Calculated properties

| Compound | Space group | System | Functional | Remark | Result |
|---|---|---|---|---|---|
| Zn2Ga | P-3m1 | - | WC | - | mean Fermi velocity ⟨vF⟩ 12.25 10⁵ m/s |
| alpha-Mg₂C₃ | - | - | DFT-PBEsol | without LO-TO splitting | highest Γ-point phonon frequency 1744 1/cm |
| MgAl2GeN4 | I-42m | - | DFT-PBEsol | - | electron effective mass m* 0.34 mₑ |
| Ti6Al2C | P4/mmm | on the lattice of Ti6Ga2C | DFT-r2SCAN | - | near-Fermi-level density of states (DOS, window half-width ≈ 0.2 eV) 0.881 states/eV per atom |
| Ag₂Pt₅ | I4/mmm, no. 139 | in the Ag₂Ru₅ lattice | vdW-DF2 | - | near-Fermi-level density of states (DOS, window half-width ≈ 0.2 eV) 1.129 states/eV per atom |
| Mg₆AuGa | I4/mmm, no. 139 | - | optB86b-vdW | - | mean atomic volume 20.0 Å3/atom |
| Ti₄PdHg | P4/mmm, no. 123 | in the Zr₄PdHg lattice | r2SCAN+rVV10 | - | near-Fermi-level density of states (DOS, window half-width ≈ 0.2 eV) 0.957 states/eV per atom |
| ilmenite-type CaSnO₃ | - | (0001) plane strained biaxially by -1% | DFT-r2SCAN | - | lowest zone-centre optic mode frequency (negative when imaginary) 158.4 1/cm; mean clamped-ion dielectric constant 3.554; mean long-wavelength refractive index 1.885; optical birefringence (extraordinary minus ordinary) -0.071 |